compound & case & theory & remark & result \\
\hline
amorphous In-Ga-Zn oxide (In:Ga:Zn = 1:3:6) & Zn atom (neighbours O at 1.91, 1.93, 2.07 and 2.11 Å; nearest metal Zn at 2.88 Å; 6.22 Å from the defect) at an O vacancy holding one H (charge 0; as H on metal; the missing O was bonded to 1 In, 1 Ga and 2 Zn; nearest metals Ga at 1.9 Å, Zn at 2.0 Å, Zn at 2.3 Å, In at 2.8 Å and Ga at 3.6 Å) & LAK on r²SCAN geometries & a learned potential made the glass; it may ionize in a larger cell; this form is never the stable one in HSE06 & s-channel spin population in the atom's projector augmented-wave sphere 0.006 electrons; α minus β p-electron population in the atom's PAW sphere 0.007 electrons; d-projected spin population within the atomic PAW sphere 0.003 electrons \\
amorphous gallium-zinc oxide (2:1 Ga:Zn) & Ga atom (neighbours O at 1.80, 1.81, 1.90 and 1.96 Å; nearest metal Zn at 2.89 Å; 4.81 Å from the defect) at an O vacancy (charge +1; the missing O was bonded to 2 Ga and 1 Zn; nearest metals Ga at 1.7 Å, Zn at 2.3 Å, Ga at 3.1 Å, Ga at 3.3 Å and Ga at 3.4 Å) & HSE06 on r²SCAN geometries & a learned potential made the glass; it may ionize in a larger cell; this form is never the stable one in HSE06 & s-channel spin population in the atom's projector augmented-wave sphere 0.003 electrons; α minus β p-electron population in the atom's PAW sphere 0.001 electrons; d-projected spin population within the atomic PAW sphere 0.000 electrons \\
amorphous In-Ga-Zn-O (In:Ga:Zn = 3:1:1) & O atom (neighbours Ga at 1.87 Å (which has 4 O), In at 2.13 Å (5 O), In at 2.20 Å (4 O); 3.24 Å from the defect) at an O vacancy holding one H (charge 0; as H on metal; the missing O was bonded to 2 In and 1 Zn; nearest metals In at 1.9 Å, Zn at 2.0 Å, In at 2.5 Å, Ga at 3.3 Å and In at 3.5 Å) & r²SCAN & a learned potential made the glass; it may ionize in a larger cell; this form is never the stable one in HSE06 & s-channel spin population in the atom's projector augmented-wave sphere 0.004 electrons; α minus β p-electron population in the atom's PAW sphere 0.043 electrons \\
amorphous InGaZnO4 of low density (5.24 g/cm³) & Zn atom (neighbours O at 1.92, 1.92 and 1.96 Å; nearest metal Ga at 2.66 Å; 2.22 Å from the defect) at an O vacancy holding one H (charge 0; as H on metal; the missing O was bonded to 2 In and 2 Zn; nearest metals In at 2.0 Å, Zn at 2.2 Å, Zn at 2.2 Å, In at 2.2 Å and Ga at 2.7 Å) & HSE06 on r²SCAN geometries & a learned potential made the glass; it may ionize in a larger cell; this form is never the stable one in HSE06 & s-channel spin population in the atom's projector augmented-wave sphere 0.039 electrons; α minus β p-electron population in the atom's PAW sphere 0.042 electrons; d-projected spin population within the atomic PAW sphere 0.032 electrons \\